crystal  system  theory  remark  quadrupole coupling eQVzz/h of ⁶⁹Ga [MHz]  net spin on the atom (in its Voronoi cell) [electrons]
wurtzite GaN  P–F defect pair (P_N–F_N), charge +1, spin 1/2, about C1 symmetry, nucleus: Ga with 2 N at 1.92 Å and 1 P at 2.23 Å, with the most spin  PBEsol on HSE06 geometries  this charge is never the stable one  40.1  0.280